First-principles data

bulk CdTe (F-43m) in which 3.12% of the tellurium sites are occupied by nitrogen (impurity density 4.5×10²⁰ cm⁻³), periodic array of neutral dopants, at the undoped r2SCAN+rVV10 lattice, no spin-orbit coupling by TASK on r²SCAN geometries (remark: the same calculation in HSE06 missed its lab check) → calculated change in the band gap (undoped host with as many holes in jellium) 0.017 eV, rise of the absorption edge (undoped host with as many holes in jellium) 0.257 eV, optical effective mass (undoped host with as many holes in jellium) 0.622 m_e, unscreened plasma energy (undoped host with as many holes in jellium) 1.00 eV
amorphous In-Ga oxide (In:Ga = 2:1), O atom (bonded to 3 In and 1 Ga at 1.82 to 2.40 Å), defect-free, quenched sample 3 by r²SCAN with semicore states (remark: such values missed their lab check; a learned potential made the glass) → quadrupole coupling C_Q of ¹⁷O -1.45 MHz
perovskite BaTiO3 with 4 Sr for Ba and 4 Hf for Ti in 8 formula units, one quasi-random cell, stress-free, space group P1, pseudocubic axes a ≤ b ≤ c by LDA (remark: the same calculation in PBEsol on the r2SCAN+rVV10 structure missed its lab check) → optical permittivity along a 5.25, optical permittivity along b 5.23, optical permittivity along c 5.25
4H-carborundum, As-F pair (As<sub>Si</sub>–F<sub>C</sub>), 4H polytype, charge +2, on the C site with 4 Si at 1.89 Å and the Si site with 4 C at 1.89 to 1.90 Å, atom: F with 2 Si at 1.83 to 1.84 Å, part of the defect by r²SCAN ΔSCF (remark: such values missed their lab check, which had only other elements) → core-level F 1s binding-energy shift (relative to F on C's site at charge +1) 0.35 eV, initial-state part of the F 1s shift (relative to F on C's site at charge +1) 0.47 eV, final-state (screening) part of the F 1s shift (relative to F on C's site at charge +1) -0.12 eV
reaction Ru(EtCp)(dmpd)* → Ru(EtCp)* + dmpd* on Ru(0001) precovered with 7.5 NH per nm², 1.59 nm² cell, dmpd: 2,4-dimethylpentadienyl by rev-vdW-DF2 (remark: the layer has a lower arrangement that the search missed; DFT didn't follow the whole path) → Ru-C distance in the transition state (breaking bond) 2.19 Å, magnitude of the transition state's imaginary frequency (rigid slab) 95 cm-1, net Bader charge on the adsorbate in the transition state -0.15 e, zero-point correction to the forward barrier -0.06 eV
amorphous In-Ga mixed oxide with a molar In-to-Ga ratio of 1:2, O atom (of a hydroxyl; neighbours Ga at 1.95 Å (which has 5 O), In at 2.21 Å (5 O); H at 0.985 Å; 0.98 Å from the defect) at interstitial H (charge -1; as a hydroxyl; nearest metals Ga at 2.4 Å, Ga at 2.6 Å, In at 2.6 Å, Ga at 2.7 Å and In at 3.0 Å) by LAK ΔSCF on r²SCAN geometries (remark: a learned potential made the glass; metals trap two of the electrons, and in HSE06 such forms are almost never as stable as charge +1; without the cell's charged background, about 0.2 eV higher per unit of positive charge) → core-level O 1s binding-energy shift (relative to its element's mean in the defect-free film) 0.78 eV
antipolar Pbca phase of Hf<sub>0.5</sub>Zr<sub>0.5</sub>O<sub>2</sub> with Al substituted on 6.25% of the cation sites and 1.56% of the O sites vacant for charge compensation, clamped to the polar phase's (001) plane at +1% biaxial strain, in its own lowest orientation, one quasi-random Hf15Zr15Al2O63 cell by HSE06 on r²SCAN+rVV10 geometries (remark: not checked against measurements) → energy relative to the polar Pca21 film 10.4 meV per formula unit
ordered Ga<sub>0.875</sub>Al<sub>0.125</sub>As (F-43m), N-for-As substitution (N<sub>As</sub>), an ordered alloy, on the 16e site with 1 Al + 3 Ga neighbours at a mean 2.45 Å by DD-RSH-CAM → distance from the N atom to its nearest neighbour, Al (charge 0) 1.95 Å, displacement of the N atom from the lattice site (charge 0) 0.03 Å
ordered Mg<sub>0.5</sub>Zn<sub>0.5</sub>Se (P-4m2), Pt-for-Zn substitution (Pt<sub>Zn</sub>), an ordered alloy by DD-RSH-CAM → lowest stable charge -2 e
the aqueous oxidation of the Si-Si bond of SiF-Si across the dimer of a nine-atom cage cut from Si(100) and capped with H (a cluster model of silicon) by HO2⁻, 3 further explicit waters, etchant at 1 mol/L, multistep oxidation by r²SCAN-D4/SMD//B3LYP-D4 (remark: this method missed its lab check; no saddle was found, so a constrained structure stands in for it) → Gibbs energy of the first transition state relative to the separated reactants (Si-O forms, 25 °C) 26.3 kJ/mol
the aqueous cleavage of the Ti-N bond of Ti(OH)3-NHTi(OH)3 (a cluster model of the oxidised surface of a nitride of Ti) by HO2⁻ (keeping its O-O bond), 3 further explicit waters, etchant at 1 mol/L, a path on which the metal first binds the new group by PBE0-D3(BJ)/SMD//B3LYP-D4 (remark: this method missed its lab check; includes the metal's uptake of water; the metal may hold too few waters; forms with a further bridge, which can be much lower, were left out) → Gibbs energy of the first transition state relative to the separated reactants (Ti-O forms, 25 °C) -47.7 kJ/mol, Gibbs energy of the first intermediate relative to the separated reactants (with the bond whole and a new group other than water on the metal, 25 °C) -57.0 kJ/mol, Gibbs energy of the second intermediate relative to the separated reactants (with the bond whole and a new group other than water on the metal, 25 °C) -79.5 kJ/mol, Gibbs energy of the third transition state relative to the separated reactants (H transfer, 25 °C) -75.0 kJ/mol, Gibbs energy of the third intermediate relative to the separated reactants (with the bond whole and a new group other than water on the metal, 25 °C) -100.2 kJ/mol
cubic yttrium(III) oxide (Ia-3), O-vacancy-assisted migration of O-site S, path: the lowest for long-range travel, charge +2 by PBEsol (remark: a rival form or path lies close; not checked against measurements) → migration volume (positive if pressure raises the barrier) 3.5 Å³, slope of the migration barrier with tensile biaxial strain in the (001) plane (minimum over orientations) -102 meV/%, slope of the migration barrier with tensile biaxial strain in the (001) plane (maximum over orientations) 52 meV/%, slope of the migration barrier with tensile strain under uniaxial stress along [110] (minimum over orientations) -103 meV/%, slope of the migration barrier with tensile strain under uniaxial stress along [110] (maximum over orientations) 95 meV/%